| Crystal | System | Functional | Remark | Result |
|---|---|---|---|---|
| TaCl4 adsorbate on Al3Ta(110), Al-terminated | - | detailed balance with unit sticking on rev-vdW-DF2 | this method missed its lab check on binding energies; the program warned about an electronic state | log10 of the desorption rate constant in s⁻¹ at 200 °C -16.5; log10 of the desorption rate constant in s⁻¹ at 300 °C -10.5; log10 of the desorption rate constant in s⁻¹ at 400 °C -6.3 |
| the gas-phase dissociative electron attachment e⁻ + IrCp(CO) → Ir(CO) + Cp⁻ | - | PBE0-D3(BJ)//ωB97X-D3(BJ) | not checked against measurements; a ground state's spin is unsure | thermochemical reaction threshold ΔE(0 K) 1.47 eV |
| reaction SiCl2* → SiCl* + Cl* on Si-terminated ZrSi2(021) (axes c < a < b) | - | optB88-vdW//rev-vdW-DF2 | the same calculation in rev-vdW-DF2 missed its lab check; the saddle is mainly another motion than the bond's breaking | activation energy (E_a) relative to the adsorbed reactant state 0.26 eV; TS energy vs. gas-phase reactant -2.01 eV |
| calcium-doped ZrO2 in the polar Pca2_1 phase, Ca on 3.12% of cation sites with compensating V_O on 1.56% of O sites | (111) film, equibiaxial strain +1%, one SQS realization, cell contents Zr31CaO63 | r2SCAN+rVV10 | - | crystal volume per cation-sublattice site 34.45 Å3; average anion off-centring along the polar direction, relative to the fluorite sites 0.266 Å; σ_∥ (mean in-plane stress, tensile positive) 3.3 GPa |
| rutile GeO2 | migration of the nitrogen interstitial, path: the lowest for long-range travel, charge +1 | HSE | not checked against measurements | ΔP_min, lowest principal value of the transition-state elastic dipole tensor less the orientational average of the ground-state one (P > 0 for expansion) -16.8 eV; intermediate principal value of the saddle-point elastic dipole tensor relative to the orientation-averaged ground state (positive = expansive) -5.6 eV; ΔP_max, largest principal elastic dipole of the transition state after subtracting the orientation-averaged ground-state dipole (positive for dilatation of the crystal) 17.7 eV |
| (2×1)-reconstructed Si0.5Ge0.5(100) surface with every dimer atom capped by a single H, after adsorbing 19.6 × 10¹⁴ O atoms/cm² | 1.23 nm² supercell | r2SCAN+rVV10 | a rebuilt layer, which a real surface needn't reach; one random arrangement of the alloy | mean net atomic charge (Bader) before modification, surface Ge that gains 2 added O neighbours -0.03 e; average Bader charge on surface Ge atoms with 2 added O, after surface modification 1.34 e; mean length of the intact back bonds to Ge, Si before the modification (surface Ge bonded to 2 O of the added atoms) 2.430 Å; mean length of the intact back bonds to Ge, Si after the modification (surface Ge bonded to 2 O of the added atoms) 2.476 Å |
| (001) face of silicon (2×1 structure, rest of the surface covered with H) | band of the symmetric Si-H stretch of SiH3 bonded to Ge (one mode per cell) at the reacting site after the step SiH3Cl(g) → SiH3* + Cl* (at the two atoms of one dimer (bare Ge and bare Ge)), 2.4 nm² surface cell | GGA-PBEsol | the product may have lower forms | bond length averaged over the stretching bonds 1.498 Å |
| superlattice of alternating rutile TiO2 and GeO2 layers in the (100) orientation | alternating 7 and 1 cation planes, zero stress, space group P2/m, ideal rutile axes | LDA | the same calculation in PBEsol on the r2SCAN+rVV10 structure missed its lab check | clamped-ion permittivity ε_∞,a 6.85; ε^∞_bb 6.92; optical dielectric constant along the c axis 8.35 |
| dissociative electron attachment to gas-phase As(OH)2 forming OH⁻ and As(OH) | - | CCSD(T)//ωB97X-D3(BJ) | not checked against measurements | thermochemical reaction threshold ΔE(0 K) 1.74 eV |
| SiF2* → SiF* + F* on Mo(110) | - | harmonic transition-state theory on rev-vdW-DF2 | this method missed its lab check on barriers | 200 °C forward rate constant, log10(k/s⁻¹) 9.3; 300 °C forward rate constant, log10(k/s⁻¹) 9.9; 400 °C forward rate constant, log10(k/s⁻¹) 10.3; log10 of the reverse rate constant in s⁻¹ at 300 °C, per site at unit coverages 6.1; common logarithm of the reaction probability per molecule striking the surface from the gas at 300 °C 0.0 |
| asymmetric 72° grain boundary in hexagonal close-packed ruthenium with boundary planes (13 -9 -4 1)/(-12 5 7 9) | - | r2SCAN + Landauer transport | this method missed its lab check | RA product 0.780 fΩ m²; mean electron reflection probability for incidence from the (13 -9 -4 1) grain 52.2 %; mean electron reflection probability for incidence from the (-12 5 7 9) grain 57.1 %; area-normalized Landauer conductance 0.7006 ×10¹⁵ S/m² |
| the aqueous cleavage of the Si-N bond of Si(OH)3-NH2 (a cluster model of silicon nitride) by H3PO4 | 2 further explicit waters, etchant at 1 mol/L, associative path | PBE0-D3(BJ)/SMD//B3LYP-D4 | this method missed its lab check; the change with temperature is unreliable; ωB97M-V's Si-N barriers are far below those from measured etch rates | log10 of the per-bond transition state theory rate in s⁻¹ at 80 °C in 1 M etchant 8.9; log10 of the per-bond transition state theory rate in s⁻¹ at 160 °C in 1 M etchant 9.7 |